{"compound": "RhCoZnAl intermetallic", "space_group": "F-43m, cubic", "system": "(110) face, 8.2 Å film", "method": "DFT (r2SCAN)", "remark": "doubtful", "DOS spin polarization near EF [%]": -26.82}
{"compound": "CaTi2O4 (calcium titanium oxide)", "space_group": "Cmcm, orthorhombic", "system": "Cr(Ca), 1 in 6", "method": "hybrid DFT (HSE06)", "DOS spin polarization near EF [%]": 37.53, "net magnetic moment of the simulation cell (spin only) [μ_B]": 2, "maximum spin magnetic moment on a single atom [μ_B]": 3.104}
{"compound": "MgSn2 intermetallic", "space_group": "R32, rhombohedral", "system": "Mn(Mg), 1 in 8", "method": "DFT (r2SCAN)", "DOS spin polarization near EF [%]": 0.35, "net magnetic moment of the simulation cell (spin only) [μ_B]": 3.783, "maximum spin magnetic moment on a single atom [μ_B]": 3.972}
{"compound": "La8Rh5Co intermetallic", "space_group": "I-4, tetragonal", "system": "Mn(Rh) (site 1 of 2), 1 in 10", "method": "hybrid DFT (HSE06)", "DOS spin polarization near EF [%]": -10.70, "net magnetic moment of the simulation cell (spin only) [μ_B]": 6.204, "maximum spin magnetic moment on a single atom [μ_B]": 4.555}
{"compound": "Fe3Pt intermetallic", "space_group": "P63/mmc, hexagonal", "system": "(0001) face, 10.6 Å film", "method": "DFT (r2SCAN)", "remark": "doubtful", "DOS spin polarization near EF [%]": -70.20}
{"compound": "ErCo2Ge2 (erbium cobalt germanide)", "space_group": "I4/mmm, tetragonal", "system": "(100) face, 7.8 Å film", "method": "DFT (PBEsol)", "DOS spin polarization near EF [%]": -63.49, "maximum spin magnetic moment on a single atom [μ_B]": 2.562}
{"compound": "Heusler MnCo2Si", "space_group": "Fm-3m", "method": "hybrid DFT (HSE06)", "remark": "doubtful: the average over energy may be far from the value at the Fermi level itself, and can even change the other way", "DOS spin polarization near EF [%]": 41.91}
{"compound": "L12 CrPt3", "space_group": "Pm-3m", "system": "(111) surface, 8.9 Å film", "method": "AM05", "DOS spin polarization near EF [%]": 41.11, "maximum spin magnetic moment on a single atom [μ_B]": 3.066}
{"compound": "Co3Si (cobalt silicide)", "space_group": "P63/mmc, hexagonal", "system": "Mg(Si), 1 in 6", "method": "DFT (r2SCAN)", "DOS spin polarization near EF [%]": -62.59, "net magnetic moment of the simulation cell (spin only) [μ_B]": 24.62, "maximum spin magnetic moment on a single atom [μ_B]": 1.515}
{"compound": "CsMnVCl6 (cesium manganese vanadium chloride)", "space_group": "P312, trigonal", "method": "r2SCAN+rVV10", "DOS spin polarization near EF [%]": 100, "maximum spin magnetic moment on a single atom [μ_B]": 4.502}
{"compound": "Co7NiCu4 intermetallic", "space_group": "P3m1, trigonal", "system": "Pd(Co) (site 4 of 7), 14.3% Pd", "method": "DFT (r2SCAN)", "remark": "doubtful", "DOS spin polarization near EF [%]": -49.60}
{"compound": "FeCo7", "space_group": "P-6m2", "system": "(11-20) surface, 6.1 Å film", "method": "DFT (r2SCAN)", "DOS spin polarization near EF [%]": -66.70, "maximum spin magnetic moment on a single atom [μ_B]": 3.230}